Calculated properties

We ran BEEF-vdW on a neutral Si vacancy in a sheet of Ti$_2$SiAsTe$_2$ (supercell size: 24 atoms) and found that its work function Φ is 4.81 eV.

We ran r2SCAN meta-GGA on the CoZnSn (100) surface in Ama2 (10.3-Å-thick slab) and found that its density of states within about 0.2 eV of the Fermi energy is 0.606 states/eV per atom.

We ran MACE-MPA-0 (machine-learned potential) on Lu2SbPO8 in P-42m and found that its frequency of the highest optical mode at Γ in the computed cell is 876.7 cm⁻¹.

We ran DFT (PBEsol) on the (110) surface of Sr2HgGe in Fm-3m (13.6 Å film) (remark: doubtful) and found that its work function Φ is 2.99 eV.

When Ti$_4$CdCu in Pmmn is calculated with DFT (PBEsol), the speed of sound (shear waves, polycrystal) is 2.610 km/s and the θ$_D$ from the mean sound velocity is 344.8 K.

We ran DFT (PBEsol) on Au substituting for Mo (6-fold site) in pentamolybdenum trisilicide (Mo$_5$Si$_3$) in C2/c (1 out of 20) and found that its ΔE$_{sub}$ is 2.22 eV.

We ran mBEEF on a neutral Li vacancy in half-Heusler lithium magnesium nitride (48-atom cell, chemical potentials of the pure elements) and found that its formation energy E$_f$ is 2.23 eV.

When the CsPdBr$_3$ (010) surface in C2/m (21.4-Å-thick slab) is calculated with r2SCAN+SOC, the electron affinity χ is 4.75 eV.

We ran r2SCAN+rVV10 on La$_3$Pt$_2$NiIn$_3$ in P-62m and found that its calculated band-gap energy is 0.00 eV.

When a neutral La vacancy (site 1 of 2) in La$_8$Sb$_5$Te in I-4 (supercell size: 28 atoms) is calculated with r2SCAN+D3(BJ), the density of states within about 0.4 eV of the Fermi energy is 0.860 states/eV per atom.

We ran HSE06 hybrid DFT on the BaAg$_2$Al$_2$ (100) surface in P4/nmm (4.6-Å-thick slab) and found that its work function Φ is 2.98 eV.

When Zn2SnGeN4 in I-4 is calculated with HSE06 hybrid DFT, the calculated width of the largest electronic gap close to E$_F$ is 2.050 eV and the calculated HOMO-LUMO gap is 2.050 eV.